Crystal; Symmetry; System; Theory; Remark; Highest zone-center phonon frequency [cm⁻¹]
CrFeMn2Zr2; C2/m, no. 12; -; r2SCAN; "doubtful; without LO-TO splitting"; 325
CuC4N2H4Cl2; C2/m, no. 12; -; r²SCAN+D3(BJ); without LO-TO splitting; 3240
Ag2PbS4Zn; I-4, no. 82; -; PBEsol; without LO-TO splitting; 293
ordered Ga0.75Al0.25As; R3m, no. 160; in the unit cell of Ga3AlP4; PET-OMAD-S+D3(BJ) (machine-learned potential); without LO-TO splitting; 430
La3In2Ga; P-3m1; -; PET-MAD-S 1.6 (machine-learned potential); without LO-TO splitting; 120
LaHBrI; R3m; at 0.5 GPa; HSE06+D3; without LO-TO splitting; 972
Co2Ge2TaTi; P4mm, no. 99; in the unit cell of TiTaV2Ge2; PBEsol; without LO-TO splitting; 289
Cd2HgS2Se; R3m, no. 160; in the unit cell of HgMg2S2Se; r2SCAN; without LO-TO splitting; 309